DFT results

Task: estimate the DFT-r2SCAN result for orthorhombic VSr₃O₆ (space group Cmc2₁).
Answer: rate of change of the top mode's frequency with pressure 3.5 cm-1/GPa, Grueneisen coefficient of the highest-lying vibrational mode 0.26, lowest mode gamma of vibrations at 50 cm-1 or higher 0.0 and K0 62 GPa

Task: estimate the DFT-r2SCAN result for tetragonal Cu₂LaO₄ (space group I4₁/a).
Answer: rate of change of the top mode's frequency with pressure 4.5 cm-1/GPa, Grueneisen coefficient of the highest-lying vibrational mode 1.13, lowest mode gamma of vibrations at 50 cm-1 or higher -0.07 and K0 153 GPa